{"formula": "monoclinic Sr5AgAu", "sg": "P2_1/m, monoclinic", "xc": "r2SCAN", "mean Bader basin volume (Sr) [Å³]": 34.5, "mean Bader basin volume (Ag) [Å³]": 58.3, "mean Bader basin volume (Au) [Å³]": 60.5}